Formula	Space group	Case	Functional	Remark	Magnetic moment per atom [Bohr magnetons per atom]
FeCo5Ni2 (100)	I4/mmm	slab thickness = 6.9 Å	WC	-	1.60
V2Sn3S10	C2/m	sheet, 2 layers	HSE03	-	0.13
RuNi3Cu2	P3m1	-	BEEF-vdW	-	0.22
HfIrCoGa	F-43m	-	r2SCAN meta-GGA	-	0.25
YbCr2Si2 (100)	I4/mmm	slab thickness = 3.7 Å	PBEsol+SOC	4f moments left out	0.01
Ti2V2GaS8 (110)	Imm2	slab thickness = 4.8 Å	HSE06 hybrid DFT	-	0.38
MnRhCoZn (110)	F-43m	slab thickness = 6.1 Å	DFT (PBEsol)	-	1.01
FePd2Ni6 (010)	C2/m	slab thickness = 7.1 Å	HSE03	-	1.03
RhCo3Ni2Al6 (001)	C2/m	slab thickness = 12.2 Å	HSEsol	-	0.32
CuRuBr6	C2/m	ultrathin sheet, 1-layer	r²SCAN+D3(BJ)	doubtful	0.38
Fe2RuNi2Cu	C2	-	DFT (PBEsol)	-	0.77
FePdNi4	C2/m	-	OFR2	-	0.97
CrIr (101)	P4/mmm	slab thickness = 6.4 Å	PBEsol+SOC	doubtful	0.33
Cr4Rh4Ni5 (110)	I4/m	slab thickness = 19.4 Å	DFT (PBEsol)	doubtful	0.15
V2SnPt2Se10	Cm	-	HSE06+D3(BJ)	-	0.16
Ni8In (100)	I4/mmm	slab thickness = 7.6 Å	r2SCAN meta-GGA	-	0.55